First-principles data

crystal	case	theory	remark	transition-state energy above the adsorbed reactants [eV]	relative energy of the TS (separated reactants = 0) [eV]	Ea,rev (from adsorbed products) [eV]
α-cristobalite SiO2(101) at a hydroxyl coverage of 4.9 nm⁻² (one OH per silanol Si)	reaction O-AlEt2* + N2H4 → O-AlEt(NHNH2)* + C2H6 (co-reactant's ligand exchange; following O-H* + AlEt3 → O-AlEt2* + C2H6; the grafted Al is bonded to one O and one OH of the surface), 1.63 nm² cell	HSE06-D3(BJ)//r2SCAN+rVV10 with a CCSD(T) cluster correction	r2SCAN+rVV10 missed its lab check on barriers	1.04	-0.16	0.67